An O atom (bonded to H and C, and to Hf of the surface; donating an H bond to O) of intact adsorbed acetylacetone (enol) on hydroxylated monoclinic HfO2(-111), with 2.3 terminal OH and 2.3 bridging OH per nm² (coverage 0.76 per nm²) was studied in HSE06 ΔSCF on r²SCAN+rVV10 geometries (remark: not checked against measurements; at best metastable, as a reacted form is lower; a bond of the surface opens), where its core-level O 1s binding-energy shift (relative to O bonded to H and C in gaseous Hacac) equals -1.26 eV.
An O atom (bonded to 2 In, 1 Ga and 1 Zn at 1.86 to 2.41 Å) in amorphous InGaZnO4 with a low mass density of 5.24 g cm⁻³ (defect-free quenched configuration #7) was studied in r²SCAN with semicore states (remark: such values missed their lab check; a learned potential made the glass), where its ¹⁷O quadrupole coupling C_Q (eQV_zz/h) equals 3.04 MHz.
NF3 adsorbed on bare β-Ga2O3(010) (coverage 0.73 per nm², reacted: split into NO (with O from the surface, unbound) and 3 × F (on Ga), 3 F-N bonds opened) was studied in r²SCAN+rVV10 (remark: not checked against measurements; the surface is metastable, as it has a lower form; other products may be lower), where its energy of reactive adsorption from the gas phase, negative for exothermic adsorption equals -7.70 eV.
Within rev-vdW-DF2, the CH(SiCl)CHCHCHCH ring adsorbed on the Si-terminated (011) face of RhSi in the MnP structure (cell setting b < a < c) is found to have a d_min(Si–Rh), adsorbate Si to surface Rh of 2.32 Å, a d_min(C–Si), adsorbate C to surface Si of 1.93 Å, a d_min(C–Rh), adsorbate C to surface Rh of 2.50 Å, an intramolecular Cl–Si bond length of the adsorbed species of 2.16 Å, an intramolecular Si–C bond length of the adsorbed species of 1.93 Å and a d_max(C-C) within the adsorbate of 1.58 Å.
an isolated pair of neutral As and Sn atoms (lowest electronic state found) was studied in scalar-relativistic r²SCAN, where its splitting between the two lowest-energy electron configurations found (R = 0.3 Å) equals 0.55 eV, its splitting between the two lowest-energy electron configurations found (R = 0.45 Å) equals 0.21 eV, its splitting between the two lowest-energy electron configurations found (R = 0.5 Å) equals 0.02 eV, its splitting between the two lowest-energy electron configurations found (R = 0.6 Å) equals 0.22 eV, its splitting between the two lowest-energy electron configurations found (R = 2 Å) equals 0.77 eV and its splitting between the two lowest-energy electron configurations found (R = 2.2 Å) equals 0.14 eV.
The reaction HCl(g) → HCl(surface, split or whole) on rearranged form of amorphous Al2O3 with OH, after adsorbing 7.2 HCl per nm² (1.11 nm² cell) was studied in RPBE//r²SCAN+rVV10 (remark: not checked against measurements; a rebuilt layer, which a real surface needn't reach; one patch of a glass that a learned potential made), where its mean energy of reaction for building up this coverage from zero equals -0.35 eV and its mean differential reaction energy over the coverage step from 5.4 per nm² to this coverage equals 0.06 eV.
Within rev-vdW-DF2 with spin-orbit coupling, R-stacked bilayer H-MoTe2 in the AbA BcB configuration (out-of-plane pressure of 0.5 GPa, stacking labeled bottom to top, anions in uppercase) (remark: not checked against measurements) is found to have an energy separation of the two uppermost valence bands at the K point of 81 meV and a ΔV (electrostatic potential averaged over atomic sites, top layer − bottom layer) of -62.7 mV.
Within transition-state theory on rev-vdW-DF2//r²SCAN+rVV10, the reaction SiMe3(OMe) → C4H11OSi* + H* (by C-H scission, on the surface's metal atoms; SiMe3(OMe) = methoxytrimethylsilane) on clean (100)-oriented TiN surface (1.16 nm² surface unit cell, gas-phase pressure of 10 Pa) (remark: this method missed its lab check on sticking probabilities; with estimated vibrations) is found to have an Arrhenius activation energy Ea with the adsorbed state as initial state, T = 250 °C of 1.39 eV, a log10 of the rate constant from the adsorbed state in s⁻¹ at 250 °C of -0.9, a log10 of the reverse rate constant in s⁻¹ at 250 °C of 3.5 and a log10 of the reaction probability per impingement at T = 250 °C of -12.4.
Within LAK on r²SCAN geometries, an O atom (bonded to 2 In, 1 Ga and 1 Zn; 3.02 Å from the defect) at an O vacancy (charge 0; the missing O was bonded to 3 In and 1 Ga; nearest metals In at 1.5 Å, In at 1.9 Å, Ga at 2.4 Å, In at 2.8 Å and Zn at 3.2 Å) in amorphous InGaZnO_x (In/Ga/Zn molar ratio 2/1/1) (remark: such values missed their lab check; a learned potential made the glass; includes a lasting rearrangement of the glass) is found to have a ¹⁷O quadrupole coupling C_Q (eQV_zz/h) of 1.98 MHz.
Al substituting for Si at the Σ9 (221)[1-10] symmetric tilt grain boundary in fluorite CoSi2 (substituting for Si 0.2 Å from the boundary plane, one solute atom per 1.27 nm²) was studied in r2SCAN (remark: not checked against measurements), where its segregation energy relative to a substitutional site in bulk CoSi2 (negative = favorable segregation) equals 0.04 eV.
Within CCSD(T)-corrected RPA+rSE//r²SCAN+rVV10, Mo(CO)6 on low-cristobalite SiO2(101) with OSiMe3 and OH densities of 2.4 and 2.4 per nm², respectively (adsorbed without dissociation, 0.61/nm²) (remark: not checked against measurements; one of several forms of this termination) is found to have an adsorption energy, negative when adsorption is favourable of -0.51 eV.
the dissociative attachment process e + SiO(OH) → O + Si(OH)⁻ in the gas phase was studied in ωB97M-V//ωB97X-D3(BJ) (remark: not checked against measurements), where its thermochemical threshold at 0 K equals 5.32 eV.
Within transition-state theory on r²SCAN+rVV10 with rev-vdW-DF2's prefactor, a single Cr atom adsorbed on the bare Ta-terminated θ-TaN(0001) surface (remark: this method missed its lab check on barriers; the program warned about an electronic state; the slab's magnetism may be an artefact) is found to have a hopping rate per path in the easiest direction at 25 °C of 4.7e+10 s⁻¹ and a hopping rate per path in the easiest direction at 100 °C of 1e+11 s⁻¹.
C on N's site in wurtzite InN in P63mc was studied in HSE06, where its dNN(C–In) at q = 0 equals 2.18 Å, its off-center displacement of C (charge state 0) equals 0.04 Å, its dNN(C–In) at q = -1 equals 2.14 Å and its off-center displacement of C (charge state -1) equals 0.01 Å.
The reaction HfCp(NMe2)3 → Hf(C5H5)(NMe2)2* + NMe2* (HfCp(NMe2)3 = (cyclopentadienyl)tris(dimethylamido)hafnium) at a full inhibitor layer of butanoic acid (bound by nPrCOOH → C4H7O2* + ½ H2; 6.3 per nm²) on bare Ru(0001) (1.57 nm² cell) was studied in optB88-vdW//r²SCAN+rVV10 (remark: not checked against measurements; a surface atom is drawn up, over an unknown barrier; an inhibitor lifts off the surface, over an unknown barrier; from a constrained structure, not a true saddle; includes a rearrangement of the surface; its electronic state is in doubt; the inhibitors move aside, over an unknown barrier), where its TS energy relative to separated reactants equals 5.14 eV, its ETS − EIS, with the adsorbed state as initial state (IS) equals 5.95 eV and its shift of the transition-state energy by the inhibitor, inhibited less uninhibited surface, each at its best site equals 6.84 eV.
the aqueous half-reaction [RuO4(OH)]⁻ + H⁺ + e⁻ ⇌ [RuO4]⁻ + H2O was studied in PBE0-D3(BJ)/SMD//B3LYP-D4 with no outer waters (remark: the same calculation in ωB97M-V/SMD missed its lab check; the method's mean absolute error on like measurements is 0.38 V), where its standard reduction potential E° versus the standard hydrogen electrode equals 2.58 V.
Within r²SCAN+rVV10, the reaction SiH4(g) → SiH3* + H* (dissociative adsorption; SiH3 goes to the Ge atom and H to the Si atom) at the two atoms of one dimer (bare Si and bare Ge) on clean Si0.75Ge0.25(001)-(2×1) surface of a layer commensurate with the silicon lattice (−1.0% in-plane strain) (surface cell area 2.36 nm²) (remark: not checked against measurements; one random arrangement of the alloy) is found to have an E_ads before reaction (negative = bound) of -0.45 eV and a product energy referenced to the separated reactants of -1.91 eV.
(Ca, Ti) co-doped layered hexagonal AlN with 8.33% Ca and 8.33% Ti on the cation sites, layers held flat (relaxed lattice parameters and positions (zero stress), one Al40Ca4Ti4N48 SQS, no configurational averaging) was studied in HSE06 on r²SCAN+rVV10 geometries (remark: not checked against measurements), where its E − Ewz equals 179.4 meV per formula unit.
Within harmonic transition-state theory on rev-vdW-DF2, Al(CH2CHCH2)(C2H5)2(a) → Al(C2H5)2(a) + CH2CHCH2(a), NiAl(110), Al/Ni termination (remark: this method missed its lab check on barriers) is found to have a log10 of the forward rate constant in s⁻¹ at 200 °C of 11.3, a log10 of the forward rate constant in s⁻¹ at 300 °C of 11.6, a log10 of the forward rate constant in s⁻¹ at 400 °C of 11.8, a log10 of the backward rate constant in site⁻¹ s⁻¹ at 300 °C and unit coverages of 9.0 and a log10 of the reactive sticking probability at 300 °C of 0.0.
Within PBEsol, Ar on Ir's site at the 1/2⟨110⟩ edge dislocation in iridium in Fm-3m (1/2⟨110⟩(111) slip system, dislocation line along ⟨112⟩, one defect every 9.4 Å along the dislocation) is found to have a bulk value of the shortest Ar bond length of 2.77 Å and a q_Löwdin(Ar), bulk of 0.31 e.
the reaction Ti(N(CH3)2)2Cl2* → Ti(N(CH3)2)2Cl* + Cl* on Al-terminated γ-TiAl(110) was studied in harmonic transition-state theory on RPBE//rev-vdW-DF2, where its log10 of the forward rate constant in s⁻¹ at 200 °C equals 8.4, its log10 of the forward rate constant in s⁻¹ at 300 °C equals 9.3, its log10 of the forward rate constant in s⁻¹ at 400 °C equals 9.9, its log10 of the backward rate constant in site⁻¹ s⁻¹ at 300 °C and unit coverages equals 7.1 and its log10 of the reactive sticking probability at 300 °C equals -9.5.
Within r²SCAN-D4//ωB97X-D3(BJ), the gas-phase DEA reaction SnF(NH2)3 + e⁻ → Sn(NH2)3 + F⁻ (remark: not checked against measurements) is found to have a thermochemical threshold at 0 K of 1.57 eV.
a vacancy of Te beside a vacancy of Te across the layer in free-standing monolayer 2H-WTe2 was studied in rev-vdW-DF2 (remark: such values missed their lab check), where its ε(0/−) − Ev equals 1.13 eV, its Ec − ε(0/−) equals -0.04 eV, its vacuum-referenced (0/-1) charge transition level equals -3.76 eV, its ε(−/2−) − Ev equals 1.59 eV, its Ec − ε(−/2−) equals -0.49 eV and its vacuum-referenced (-1/-2) charge transition level equals -3.31 eV.
TiHCl3/Al3Ti(110) (Al-terminated) was studied in rev-vdW-DF2, where its total net Bader charge summed over the adsorbate atoms equals -1.71 e, its adsorption-induced work function shift Δφ for a surface area of 1.4 nm² per adsorbate equals 0.30 eV and its highest-frequency harmonic mode of the adsorbate equals 1325 cm⁻¹.